First-principles data

Within HSE06, Hf<sub>Ti</sub> in Ti<sub>3</sub>Ni<sub>4</sub> (space group R-3, no. 148) (1 in 12) is found to have an electronic density of states near the Fermi level (within about 0.4 eV) of 0.482 states/eV per atom. Within HSE06, P<sub>S</sub> (site 2 of 3) in Sc<sub>6</sub>SeS<sub>5</sub> (space group C2/m, no. 12) (1 in 20) is found to have an electronic density of states near the Fermi level (within about 0.4 eV) of 0.388 states/eV per atom. Pb<sub>Bi</sub> in La<sub>5</sub>Cu<sub>2</sub>Bi (space group I4/mcm, no. 140) (1 in 4) was studied in r2SCAN, where its electronic density of states near the Fermi level (within about 0.4 eV) equals 1.118 states/eV per atom. NbTi<sub>2</sub>Si<sub>2</sub>C<sub>5</sub> (space group P3m1, no. 156) was studied in PBEsol, where its electronic density of states near the Fermi level (within about 0.4 eV) equals 0.314 states/eV per atom. Ti<sub>11</sub>SbAl<sub>4</sub>C<sub>8</sub> (space group Aem2, no. 39) (far pair) was studied in PBEsol, where its electronic density of states near the Fermi level (within about 0.4 eV) equals 0.354 states/eV per atom and its E<sub>int</sub> of the pair (< 0 for attraction) equals 0.244 eV. LaAuSi (space group P6<sub>3</sub>mc, no. 186) was studied in PBEsol, where its electronic density of states near the Fermi level (within about 0.4 eV) equals 0.565 states/eV per atom. Within PBEsol, Ga<sub>Ge</sub> (site 3 of 3) in Ca<sub>5</sub>Ge<sub>3</sub>O (space group Fmmm, no. 69) (1 in 12) is found to have an electronic density of states near the Fermi level (within about 0.4 eV) of 0.532 states/eV per atom. V substituting for Sc in rock-salt ScS (space group Fm-3m) (1 in 16) was studied in PBEsol, where its electronic density of states near the Fermi level (within about 0.4 eV) equals 0.563 states/eV per atom, its spin polarization near E<sub>F</sub> equals 5.44 %, its net spin magnetisation per cell equals 2.253 μ_B and its maximum local spin moment equals 2.131 μ_B. Within r2SCAN, Zr<sub>Al</sub> (6-fold site) in δ-Pd<sub>2</sub>Al<sub>3</sub> (5.56% Zr) is found to have an electronic density of states near the Fermi level (within about 0.4 eV) of 0.272 states/eV per atom. Within rMS-RPBEl, neutral Sn<sub>In</sub> in BaPt<sub>2</sub>InSn (space group P-1, no. 2) (30-atom cell) is found to have an electronic density of states near the Fermi level (within about 0.4 eV) of 0.527 states/eV per atom. A neutral Sb vacancy (next to 10 Ti) in Ti10ZnSb5 (space group C2) (32-atom cell) was studied in PBEsol (remark: doubtful: the average over energy may be far from the value at the Fermi level itself, and can even change the other way), where its electronic density of states near the Fermi level (within about 0.4 eV) equals 1.024 states/eV per atom. Within r²SCAN+rVV10, As substituting for S in Sc2GeS (space group R-3m) (1 in 7) is found to have an electronic density of states near the Fermi level (within about 0.4 eV) of 0.300 states/eV per atom. Within r2SCAN, SrCa<sub>2</sub>Ga<sub>2</sub> (space group P4/mbm, no. 127) (remark: doubtful) is found to have an electronic density of states near the Fermi level (within about 0.4 eV) of 0.693 states/eV per atom. Within HISS, neutral B<sub>i</sub> in SrCu (space group Pnma, no. 62) (32-atom cell) is found to have an electronic density of states near the Fermi level (within about 0.4 eV) of 0.473 states/eV per atom. Bi<sub>Ge</sub> in GeSi<sub>6</sub>C (space group Amm2, no. 38) (1 in 4) was studied in r²SCAN+SOC, where its electronic density of states near the Fermi level (within about 0.4 eV) equals 0.117 states/eV per atom. Neutral As<sub>i</sub> in In<sub>7</sub>As<sub>5</sub>Sb<sub>2</sub> (space group Immm, no. 71) (28-atom cell) was studied in r2SCAN, where its electronic density of states near the Fermi level (within about 0.4 eV) equals 0.338 states/eV per atom. Within r2SCAN, Ta<sub>Y</sub> (15-fold site) in Mn5Si3-type Y<sub>5</sub>Si<sub>3</sub> (1 in 20) is found to have an electronic density of states near the Fermi level (within about 0.4 eV) of 0.579 states/eV per atom. Within r2SCAN, MgCrPd<sub>6</sub> (space group Pmmm, no. 47) is found to have an electronic density of states near the Fermi level (within about 0.4 eV) of 0.911 states/eV per atom and a maximum local spin moment of 3.480 μ_B. WMo<sub>6</sub> (space group I4/mmm, no. 139) was studied in PBEsol, where its electronic density of states near the Fermi level (within about 0.4 eV) equals 0.638 states/eV per atom. Within HSE06, vanadium on the niobium site (site 3 of 6) in HfNb<sub>6</sub>MoN<sub>8</sub> (space group Pmm2, no. 25) (1 in 12) is found to have an electronic density of states near the Fermi level (within about 0.4 eV) of 0.164 states/eV per atom. Neutral V<sub>W</sub> in ordered W<sub>0.5</sub>Mo<sub>0.5</sub>Ge<sub>2</sub> (space group Cmmm, no. 65) (36-atom cell) was studied in r²SCAN+SOC, where its electronic density of states near the Fermi level (within about 0.4 eV) equals 0.191 states/eV per atom. Within rVV10, a neutral Br vacancy (site 3 of 4) in TcBr3 (space group Pmmn) (32-atom cell) is found to have an electronic density of states near the Fermi level (within about 0.4 eV) of 0.960 states/eV per atom. Within MS-B86bl, Sb<sub>S</sub> (site 3 of 5) in Hf<sub>4</sub>NbS<sub>10</sub> (space group C2/m, no. 12) (1 in 30) (remark: doubtful: the cells may differ in a second way, such as a distortion that only some of them made, so their differences needn't come from the stated change) is found to have an electronic density of states near the Fermi level (within about 0.4 eV) of 0.173 states/eV per atom. Ni<sub>Pt</sub> (site 5 of 5) in WPt<sub>12</sub>Cu<sub>3</sub> (space group P4/mmm, no. 123) (8.33% Ni) was studied in TM, where its electronic density of states near the Fermi level (within about 0.4 eV) equals 0.860 states/eV per atom, its spin polarization near E<sub>F</sub> equals -6.39 %, its net spin magnetisation per cell equals 1.227 μ_B and its maximum local spin moment equals 0.706 μ_B. Zn<sub>Pt</sub> (site 2 of 3) in Pt<sub>5</sub>Al (space group C2/m, no. 12) (1 in 30) was studied in HSE06, where its electronic density of states near the Fermi level (within about 0.4 eV) equals 0.534 states/eV per atom. Within mBEEF, TaNbW2Co8 (space group P3m1) is found to have an electronic density of states near the Fermi level (within about 0.4 eV) of 1.353 states/eV per atom. Within v2-sregTM, Ni<sub>Ir</sub> (next to 6 Al, 2 Ir and 3 Ta) in TaIrAl (space group P-62m, no. 189) (1 in 9) is found to have an electronic density of states near the Fermi level (within about 0.4 eV) of 0.481 states/eV per atom. Cr substituting for Se in EuSeO3Cl (space group Pnma) (1 in 4) was studied in PBEsol, where its electronic density of states near the Fermi level (within about 0.4 eV) equals 1.396 states/eV per atom, its spin polarization near E<sub>F</sub> equals 98.87 %, its net spin magnetisation per cell equals 26 μ_B and its maximum local spin moment equals 6.292 μ_B. ZrNbRu<sub>2</sub> (space group P4/mmm, no. 123) was studied in HSE06, where its electronic density of states near the Fermi level (within about 0.4 eV) equals 0.621 states/eV per atom. MnRhSb (space group F-43m, no. 216) was studied in r2SCAN, where its electronic density of states near the Fermi level (within about 0.4 eV) equals 0.587 states/eV per atom, its spin polarization near E<sub>F</sub> equals 2.73 % and its maximum local spin moment equals 4.029 μ_B. Within vdW-DF-cx, TaAsSe (space group Immm) is found to have an electronic density of states near the Fermi level (within about 0.4 eV) of 0.525 states/eV per atom. CrRh<sub>4</sub>Ga<sub>3</sub> (space group R-3m, no. 166) was studied in r²SCAN+rVV10, where its electronic density of states near the Fermi level (within about 0.4 eV) equals 0.423 states/eV per atom, its spin polarization near E<sub>F</sub> equals 57.96 % and its maximum local spin moment equals 3.150 μ_B.